DFT results

## Hf5Ga2C3 (space group R-3m, No. 166), at 4 GPa
DFT-PBEsol results
remark: without LO-TO splitting
ω_max(Γ): 641 cm^-1